Calculated properties

LDA gives cubic Cs2TlVF6 (Fm-3m) a magnetic moment per atom of 0.2 Bohr magnetons per atom.